Computed values

Q: What does rev-vdW-DF2//r2SCAN+rVV10 give for the reaction Si2H6(g) → Si2H5* + H* (dissociative adsorption) at the two atoms of the upper terrace's last dimer (bare Si and bare Si) on clean stepped Si(001)-2×1 with rebonded SB steps (cell cross-section 4.73 nm² parallel to the surface) (remark: not checked against measurements; the steps were kept buckled, though a level form with spins is lower in some methods)?
A: The E$_{ads}$ before reaction (negative = bound) is -0.60 eV and the E$_{rxn}$ (product vs. separated reactants) is -2.15 eV.